DFT results

At the DFT-r2SCAN level, $\mathrm{Nb_{Ta}}$ in orthorhombic tantalum(V) nitride in Cmcm (occupying 8f with 6 N neighbours at an average 2.09 Å) shows a Bader charge of the Nb atom (defect charge 0) of 2.53 e.
At the DFT-r2SCAN level, $\mathrm{Nb_{Ga}}$ in corundum-type gallium oxide shows a Bader charge of the Nb atom (defect charge +2) of 2.89 e.